| formula | case | method | remark | Arrhenius activation energy for reaction from the adsorbed state (250 °C) [eV] | log₁₀ of the Arrhenius prefactor for the surface reaction starting from the adsorbed state, in s⁻¹, at 250 °C | log10 k_fwd (k_fwd in s⁻¹, adsorbed reactant) at 250 °C | log10 kr (reverse reaction, kr in s⁻¹) at 250 °C | log10(r_fwd / s⁻¹) per site at 250 °C, reverse reaction neglected |
|---|---|---|---|---|---|---|---|---|
| amorphous SiO2 with 4.1 Si-CH3 per nm² | reaction HfCp(NMe2)3 → Hf(C5H5)(NMe2)2* + NMe2* (opening one of the surface's Si-O bonds; HfCp(NMe2)3 = (cyclopentadienyl)tris(dimethylamido)hafnium), 1.45 nm² cell, gas at 10 Pa | transition-state theory on r2SCAN+rVV10 | this method missed its lab check on sticking probabilities; an unconfirmed saddle; may include the release of crowding strain; one patch of a glass that a learned potential made; the slab may have a lower form; with estimated vibrations | 1.16 | 12.0 | 0.9 | 5.8 | -7.5 |